formula & space group & system & method & remark & result \\
\hline
CaIn2 intermetallic & P63/mmc & crystal structure from r2SCAN & PBEsol + Boltzmann transport with a constant mean free path & not checked against measurements & orbital contribution to the transverse MR ratio (3-axis avg., B·λ = 100 T·nm) 2.2 %; orbital contribution to the transverse MR ratio (3-axis avg., B·λ = 1000 T·nm) 80 %; longitudinal orbital MR (three-axis average, field × mean free path = 100 T nm) 0.60 %; longitudinal orbital MR (three-axis average, field × mean free path = 1000 T nm) 9.5 % \\
β-Si3N4(0001) with 6.0 NH2 and 6.0 NH per nm² & - & reaction N-H* + MoCl5 → N-MoCl4* + HCl (first ligand exchange), 1.50 nm² cell & HSE06-D3(BJ)//r2SCAN+rVV10 with a ωB97M-V cluster correction & r2SCAN+rVV10 missed its lab check on barriers; a lower path may exist; includes a rearrangement after desorption & overall activation energy, largest rise from any state to a later one, with desorption included 0.39 eV \\
isolated Mg⁰–Ba⁰ atom pair & - & interaction energy as a fraction of the bare internuclear repulsion, lowest state identified & scalar-relativistic r2SCAN & not checked against measurements & φ(r = 1.1 Å) 0.0101; φ(r = 1.2 Å) 0.00806; φ(r = 1.3 Å) 0.00640; φ(r = 1.4 Å) 0.00500; φ(r = 1.5 Å) 0.00388; φ(r = 1.6 Å) 0.00299 \\
3C-SiC & F-43m & Be substitutional on C (Be_C), q = +4, Be displaced from the lattice site on relaxation, similar to a vacancy–interstitial complex & DFT (PBEsol) & from a small supercell, whose images affect the defect strongly & smallest eigenvalue of the on-site force-constant matrix of Be 8.9 eV/Å²; Be self-force constant in the principal direction of intermediate stiffness 12.7 eV/Å²; on-site force constant of Be along the stiffest direction 12.7 eV/Å² \\
gallium zinc oxide (amorphous, 1 Ga per 2 Zn) & - & O atom (bonded to 1 Ga and 2 Zn; 3.56 Å from the defect) at an O vacancy (charge +2; the missing O was bonded to 1 Ga and 2 Zn; nearest metals Zn at 2.5 Å, Zn at 2.5 Å, Ga at 2.9 Å, Ga at 3.1 Å and Ga at 3.4 Å) & r2SCAN meta-GGA & not checked against measurements; a learned potential made the glass; includes a lasting rearrangement of the glass; without the cell's charged background, about 0.2 eV higher per unit of positive charge; with the core hole its sign may differ & O 1s XPS binding energy shift (initial-state approximation) referenced to the mean of all O sites in the defect-free film -0.31 eV; initial-state chemical shift of the O 1s XPS binding energy from the same atom's defect-free value 0.14 eV \\
bare (110) face of tungsten & - & MoCl5 adsorbed on a full inhibitor layer of dichlorodimethylsilane (bound by SiMe2Cl2 → SiC2H6* + 2 Cl*; 2.0 per nm²), less one molecule per cell,, 1.48 nm² supercell, gas pressure 10 Pa & transition-state theory on optB88-vdW//r2SCAN+rVV10 & not checked against measurements; the inhibitors move aside, over an unknown barrier; with estimated vibrations & base-10 logarithm of the equilibrium fractional coverage of the intact adsorbate at 400 °C, without reactions 0.0 \\
gas-phase DEA reaction ZrHF3 + e⁻ → ZrHF2⁻ + F & - & - & CCSD(T)//ωB97X-D3(BJ) & not checked against measurements & 0 K thermochemical threshold energy 5.95 eV \\
HfO2 (polar orthorhombic, No. 29) doped with Y and Nb on 3.12% and 3.12% of the cation sites respectively & - & stress-free, one Hf30YNbO64 SQS, homogeneous ferroelectric reversal, oxygen shifting across the cation planes via the Pbcm phase & r2SCAN meta-GGA & the same calculation in r2SCAN+rVV10 missed its lab check; real films switch at far lower fields & ideal coercive field from the steepest point of the switching energy profile, forward 19.0 MV/cm; Ec,int from the path's maximum slope, backward direction 19.3 MV/cm \\
RP-phase Ba4Zr3O10 & - & stress-free, space group Cmce, the ideal Ruddlesden-Popper cell's axes a ≤ b & DFT-LDA & the same calculation in r2SCAN+rVV10 missed its lab check; its symmetry isn't settled; one mode may be slightly unstable & soft TO mode frequency for E ∥ a 101 1/cm; soft-mode frequency along the b axis 101 1/cm; ω_soft (E ∥ c) 134 1/cm; a-axis soft-mode contribution normalized to the a-axis ionic dielectric constant 0.39; b-axis soft-mode contribution normalized to the b-axis ionic dielectric constant 0.39; soft-mode fraction of the ionic dielectric constant along c 0.45 \\
NiSi2 & Fm-3m & free-standing 1.24 nm thick (111) film, 12 atomic layers, both faces Si-terminated and cut 0.78 Å above the next Ni layer, with 8 Cl atoms/nm² adsorbed in an ordered layer on the top face, 300 K, current along [10-1] & RPBE on rescaled r2SCAN geometries & not checked against measurements & ballistic-limit G/W 7.28 G₀/nm; conductance per unit cross-section in the ballistic limit 0.446 ×10¹⁵ S/m²; bulk-normalized ballistic conductance per area 0.749; σ/σ_bulk in the constant relaxation time approximation with τ = τ_bulk 0.631; ballistic conductance normalized to the clean-film value in the same crystallographic direction 0.827 \\
substitutional Cl on one Al site 5.3 Å below the Al-terminated Al3Ta(110) surface & - & - & rev-vdW-DF2 & this method missed its lab check on pure metals & Cl-for-Al substitutional energy with μ(Cl) = E(HCl, gas) − ½E(H2, gas) and μ(Al) = E(solid Al) per atom 3.50 eV \\
gallium zinc oxide (amorphous, 1 Ga per 5 Zn) & - & O atom (bonded to 4 Zn; 2.81 Å from the defect) at an O vacancy holding one H (charge +1; as H on metal; the missing O was bonded to 4 Zn; nearest metals Zn at 1.7 Å, Zn at 2.1 Å, Zn at 2.7 Å, Zn at 2.7 Å and Ga at 3.2 Å) & r2SCAN meta-GGA & such values missed their lab check; a learned potential made the glass & ¹⁷O quadrupolar coupling constant C_Q 4.92 MHz; asymmetry parameter η of the electric field gradient tensor 0.06 \\